* LaMn3Au2 in P6/mmm: r²SCAN bulk modulus 87 GPa
* Fe$_{2}$Si$_{2}$O$_{7}$ in C2/m: r²SCAN+U bulk modulus 186 GPa
* YPt7In2 in I4/mmm: r²SCAN bulk modulus 157 GPa
* monoclinic GeAs: r²SCAN+rVV10 bulk modulus 34 GPa
* BeB$_{2}$O$_{4}$ in I4cm: r²SCAN bulk modulus 72 GPa
* iridium vanadium oxide (IrV$_{2}$O$_{6}$) in C2/m: r²SCAN bulk modulus 230 GPa
* lithium neodymium beryllium fluoride (LiNdBe$_{2}$F$_{8}$) in P2$_{1}$: r²SCAN bulk modulus 51 GPa
* SnSb$_{3}$Te in R$\bar{3}$m: r²SCAN+rVV10 bulk modulus 33 GPa
* lutetium cobalt hydride (Lu$_{13}$Co$_{18}$H$_{24}$) in P4/mmm: r²SCAN bulk modulus 120 GPa
* FeCdBiSrO$_{6}$ in R3: r²SCAN+U bulk modulus 143 GPa
* tungsten molybdenum silicide (W$_{4}$MoSi) in P4/nmm: r²SCAN bulk modulus 293 GPa
* silver gallium aluminum telluride (Ag$_{2}$GaAlTe$_{4}$) in I$\bar{4}$: r²SCAN+rVV10 bulk modulus 49 GPa
* iron nickel silicide (FeNi$_{2}$Si$_{3}$) in Pnma: r²SCAN bulk modulus 177 GPa
* copper cadmium oxide (Cu$_{2}$CdO$_{2}$) in P$\bar{4}$c2: r²SCAN+rVV10 bulk modulus 106 GPa
* Cs4Cu4MgCoScF24 in P2/m: r²SCAN+U bulk modulus 41 GPa
* manganese hafnium nitride (MnHfN$_{2}$) in Pna2$_{1}$: r²SCAN bulk modulus 137 GPa